Simulation summary

formula	space group	system	theory	remark	γ_surf [J/m²]
PdV (100)	#62	slab thickness = 13.8 Å	r2SCAN	-	1.42
Hf₂ScSi₂ (100)	#127	slab thickness = 10.5 Å	HSE06	doubtful: it includes the strain energy of another functional's geometry	2.18
Hf3BSe3	P21/m	(010) surface, 7.1 Å film	PBEsol	-	1.60
SnGa₂Mn₂ (101̄0)	#164	slab thickness = 7.5 Å	PET-OMat-S (machine-learned potential)	-	1.11
PdBaO₃ (100)	#12	slab thickness = 9.7 Å	r2SCAN	-	0.51
AuIr₂Y₃Mg₃ (101̄0)	#189	slab thickness = 19.1 Å	PBEsol	-	1.29
LaScTiIr2	I-4m2	(100) surface, 8.5 Å film	MACE-MPA-0 (machine-learned potential)	-	1.23
La6RhCo	R-3	(10-10) surface, 9.7 Å film	HSE06	doubtful: it includes the strain energy of another functional's geometry	0.71